Simulation summary

According to r2SCAN, a (11-20) slab of NbWSi2C4 (space group P3m1) (7.8 Å film) has an E_surf of 1.94 J m⁻².

According to SG4, Li6TaNb4VCo6Al6 (space group P1) has a Debye temperature from elastic constants of 524.6 K.

According to PET-OMat-S (machine-learned potential), a (110) slab of Ta3Mo2Fe (space group P4/mmm) (6.7 Å film) has an E_surf of 2.58 J m⁻².

At the LDA level, a neutral interstitial lithium atom in Ba2ScBiO6 (space group R-3) (30-atom cell, from the pure elements) (remark: doubtful: it includes the strain energy of another functional's geometry) shows a formation enthalpy of -0.62 eV.